Computed values

orthorhombic Pb2SeTe (#25); PBEsol; cell volume per atom: 31 Å3/atom